- Cd$_{2}$ZrO$_{4}$ [Imma, No. 74]: DFT (r2SCAN) static relative permittivity 17.5
- MgYPdAu [F-43m]: DFT-PBEsol density of states within about 0.2 eV of the Fermi energy 0.563 states/eV per atom, average v$_{F}$ 6.844 10⁵ m/s, VRH shear modulus G 21.11 GPa, Young's modulus (Voigt–Reuss–Hill average) 59.07 GPa, elastic constant C$_{11}$ 126.8 GPa, elastic constant C$_{12}$ 82.58 GPa
- InAlN$_{2}$ [P3m1, No. 156], P = 5 GPa: hybrid DFT (HSE06) theoretical minimum direct band gap 2.265 eV; vs measured: Al0.5In0.5N (alloy, wurtzite, P63mc): optical gap 2.56 eV (film, sputtered on sapphire, degenerate n-type 10^20-10^21 cm-3, Burstein-Moss shifted)
- Ba$_{2}$ZrPdO$_{6}$ [Fm$\bar{3}$m, No. 225]: DFT (LDA) formation energy from the elements -2.75 eV per atom
- SrAu3Zn2 [P6/mmm]: PBEsol+SOC density of states within about 0.2 eV of the Fermi energy 0.425 states/eV per atom
- CsRbAg$_{2}$Se$_{2}$ [P4mm, No. 99], fixed CsRbNa$_{2}$Se$_{2}$ cell: hybrid DFT (HSE06) theoretical minimum direct band gap 1.517 eV
- Sc$_{2}$InAlN$_{4}$ [Pm, No. 6], +2% uniaxial strain parallel to [010]: DFT (r2SCAN) lowest ω$_{opt}$(Γ) (< 0 if imaginary) 122.4 1/cm, mean electronic dielectric constant ε$_{∞}$ 5.922, directionally averaged long-wavelength refractive index 2.434
- Ga$_{3}$BN$_{3}$P [P3m1, No. 156]: DFT-PBEsol cell volume per atom 11.5 A^3/atom
- NbRuSi [P-6m2], +1% biaxial strain in the (10-10) plane: rev-vdW-DF2 density of states within about 0.2 eV of the Fermi energy 0.545 states/eV per atom, average v$_{F}$ 5.191 10⁵ m/s, elastic strain energy 3.311 meV/atom, average in-plane normal stress (+ tensile, − compressive) 3.381 GPa
- Sc$_{2}$SeTe [R$\bar{3}$m, No. 166]: HISS (remark: without LO-TO splitting) top zone-centre optical mode 256 1/cm
- FrRbK$_{2}$OBr$_{2}$ [I4mm, No. 107], fixed FrRbK$_{2}$OI$_{2}$ cell: DFT-PBEsol (remark: without LO-TO splitting) top zone-centre optical mode 276 1/cm
- BaHSI [P6$_{3}$mc, No. 186]: DFT-PBEsol cell volume per atom 32.3 A^3/atom
- GaAlP$_{2}$ [P$\bar{4}$m2, No. 115], +3% uniaxial strain parallel to [100]: PET-OMat-S (machine-learned potential) cell volume per atom 21.2 A^3/atom
- wurtzite CdSe [P63mc], -0.5% biaxial strain in the (10-10) plane: DFT (r2SCAN) c lattice constant 7.043 Å, density 5.529 g cm⁻³, average nearest-neighbor distance 2.651 Å, minimum first-shell coordination distance d$_{min}$ of Cd 2.651 Å, d$_{max}$ from Cd to its first coordination shell 2.655 Å, strain component in the direction normal to (10$\bar{1}$0) 0.558 %; vs measured: unstrained CdSe (cadmoselite, wurtzite type, P63mc): density 5.66 g/cm³ (X-ray density); unstrained CdSe (hexagonal, P63mc): a = 4.3, c = 7.011 Å (297 K)
- Cd$_{2}$HgZnSe$_{4}$ [Cm, No. 8]: hybrid DFT (HSE06) theoretical minimum direct band gap 1.098 eV
- Cu3Ge [I4/mmm]: DFT (r2SCAN) formation energy from the elements 0.04 eV per atom